Within DFT (PBE), YMgAu (space group P-62m, no. 189) is found to have a magnetic moment of 0.00 Bohr magnetons per atom.